First-principles data

According to DD-PBE0 + transition-state theory with r²SCAN prefactors, interstitial H in amorphous InGaZnO4 of low density (4.75 g/cm³) (mean over sites) (remark: a learned potential made the glass; not checked against measurements; in r2SCAN it would probably ionise first at some sites) has a log₁₀ Γ (Γ in s⁻¹), minimum-barrier H hop between metal sites, charge -1, T = 100 °C of 3.3, a log₁₀ Γ (Γ in s⁻¹), minimum-barrier H hop between metal sites, charge -1, T = 250 °C of 6.1 and a log₁₀ Γ (Γ in s⁻¹), minimum-barrier H hop between metal sites, charge -1, T = 400 °C of 7.6.
At the r²SCAN molecular dynamics level, the Si PKA in silica (alpha-quartz lattice, 180-atom simulation box at 0 K, [-0.76 1 -0.24 0.7] recoil from a site 4-fold coordinated by O, 9° off head-on with a bonded neighbor, O atom 1.6 Å along and 0.2 Å off the launch line) (remark: this method missed its lab check in oxides; from the kinematics of one head-on collision with a free atom) shows a minimum incident H ion energy to transfer the threshold displacement energy (any surviving defect) of 212 eV, a minimum incident He ion energy to transfer the threshold displacement energy (any surviving defect) of 65.0 eV, a minimum incident B ion energy to transfer the threshold displacement energy (any surviving defect) of 35.4 eV, a minimum incident F ion energy to transfer the threshold displacement energy (any surviving defect) of 29.5 eV, a minimum incident Ar ion energy to transfer the threshold displacement energy (any surviving defect) of 29.3 eV and a minimum incident As ion energy to transfer the threshold displacement energy (any surviving defect) of 35.8 eV.
At the HSE06 on r²SCAN geometries level, an O atom (bonded to 3 In; 2.37 Å from the defect) at interstitial H (charge -1; as H on metal; nearest metals In at 1.8 Å, In at 2.0 Å, In at 2.5 Å, In at 3.3 Å and In at 3.7 Å) in non-crystalline In2O3 (remark: such values missed their lab check; a learned potential made the glass; usually not the lowest form at this charge) shows a C_Q(¹⁷O) of 6.05 MHz.
At the r²SCAN ΔSCF on r²SCAN+rVV10 geometries level, an N atom (in C8H25N4Sn; bonded to H, 2 C and Sn; donating an H bond to O) of reacted Sn(NMe2)4 (turned into C8H25N4Sn (with H from the slab, on Hf and O)) on amorphous HfO2 with 6.7 OH per nm² (coverage 0.84 per nm²) (remark: not checked against measurements; one small patch, and a learned potential made the glass; other products may be lower) shows a N 1s XPS peak shift in binding energy, referenced to the N site bonded to 2 C and Sn in the gas-phase TDMASn precursor of 1.06 eV, an initial-state term of the nitrogen 1s core-level shift (CLS), taking nitrogen bonded to 2 C and Sn in an isolated Sn[N(CH₃)₂]₄ molecule as zero of 1.64 eV and a final-state (screening) part of the N 1s shift (relative to N bonded to 2 C and Sn in gaseous Sn(NMe2)4) of -0.58 eV.